Computed values

## hexagonal ordered Ge0.5Si0.5C [No. 187]
rev-vdW-DF2 results
computed Eg^dir: 1.579 eV

## trigonal AlB5N6 [No. 156], at 5 GPa
DD-RSH-CAM results
computed Eg^dir: 7.211 eV

## LiCuGa2Se2S2 [C2], +1.2% biaxial strain in the (010) plane
DD-RSH-CAM results
computed Eg^dir: 3.099 eV

## monoclinic Ca2TaN3 [No. 15]
DFT-LDA results
computed Eg^dir: 1.559 eV

## tetragonal ordered LiIn0.5Ga0.5Se2 [No. 82], at 3 GPa
r2SCAN meta-GGA results
computed Eg^dir: 2.578 eV

## monoclinic ordered AgIn0.5Ga0.5SeTe [No. 5]
DD-PBE0 results
computed Eg^dir: 0.886 eV

## vacancy-ordered double perovskite Cs2TeCl6 [Fm-3m]
HSE06 hybrid DFT results
computed Eg^dir: 3.704 eV

## Rb3NbSeTe3 [R3m], +2.4% biaxial strain in the (0001) plane
GW (G0W0 from r2SCAN) results
computed Eg^dir: 2.740 eV

## monoclinic BiSbSeTe2 [No. 10], +1.5% uniaxial deformation along [010]
HSE06+D3(BJ) results
computed Eg^dir: 0.160 eV
ΔE vs. the undeformed cell: 1.365 meV atom⁻¹
uniaxial stress σ (positive in tension): 1.022 GPa

## triclinic Zn6S2Te3Se [No. 1]
HSE06 hybrid DFT results
computed Eg^dir: 2.157 eV
harmonic mean of the directional hole effective masses: 0.343 mₑ

## Sr2YSbO6 [C2/m], on the lattice of Sr2ScSbO6
GW (G0W0 from HSE06) results
computed Eg^dir: 7.532 eV

## monoclinic K2ZnPbO4 [No. 10], lattice parameters set to K2CdPbO4 values
HISS+SOC results
computed Eg^dir: 3.314 eV

## monoclinic ordered In0.5Al0.5S [No. 15], lattice parameters set to InAlSe2 values
HSE06 hybrid DFT results
computed Eg^dir: 2.133 eV

## orthorhombic HfGeO4 [No. 65], at 5 GPa
DD-r2SCANH results
computed Eg^dir: 4.335 eV

## tetragonal MgAg2SiTe4 [No. 82]
DFT (PBEsol) results
computed Eg^dir: 0.833 eV

## tetragonal YAsO4 [No. 88], lattice parameters set to ScAsO4 values
GW (G0W0 from HSE06) results
computed Eg^dir: 8.360 eV

## orthorhombic Fr2Tl3InCl6 [No. 38]
HISS+SOC results
computed Eg^dir: 3.366 eV

## trigonal ordered Sn0.125Si0.875 [No. 156], biaxially strained by +1.2% in the (0001) plane
HSE06 hybrid DFT results
computed Eg^dir: 0.456 eV

## In5P4Sb [Imm2]
LMBJ results
computed Eg^dir: 0.633 eV

## orthorhombic GaAsO4 [No. 20]
GLLB-SC results
computed Eg^dir: 6.338 eV

## half-Heusler TiIrAs [No. 216], at 2 GPa
TASK results
computed Eg^dir: 1.728 eV

## rhombohedral ordered Mg0.5Hg0.5O [No. 166]
DD-RSH-CAM results
computed Eg^dir: 4.743 eV

## CdSn4Se5 [I4/m]
HSE06 hybrid DFT results
computed Eg^dir: 0.390 eV

## orthorhombic ordered Cd0.5Zn0.5Se0.5Te0.5 [No. 24], at 8 GPa
PBE0-1/3 results
computed Eg^dir: 3.065 eV

## triclinic BaAu2SiO3Se [No. 1]
HSEsol results
computed Eg^dir: 2.301 eV

## triclinic LiC2HO2 [No. 2]
LMBJ results
computed Eg^dir: 4.329 eV

## rhombohedral ordered Mg0.25Cd0.25Zn0.5S [No. 160]
B1WC results
computed Eg^dir: 2.673 eV

## AlS [P63/mmc], at 1.5 GPa
r2SCAN+rVV10 results
computed Eg^dir: 2.618 eV

## In2B2O4SeS [Cm]
optB88-vdW results
computed Eg^dir: 1.461 eV

## SrCd2O3 [Immm], on the lattice of SrZn2O3
DFT (PBEsol) results
remark: doubtful: the gap is so narrow that the bands may be crossed or inverted
computed Eg^dir: 1.202 eV

## La2In2TeSe3 [Pm]
HSE06 hybrid DFT results
computed Eg^dir: 0.861 eV

## rock-salt ZnO [No. 225], +1% uniaxial deformation along [001]
r2SCAN50 results
computed Eg^dir: 7.785 eV
ΔE vs. the undeformed cell: 0.530 meV atom⁻¹
uniaxial stress σ (positive in tension): 1.792 GPa
expt.: unstrained ZnO (adamantine, P63mc): band gap = 3.3 eV (300 K)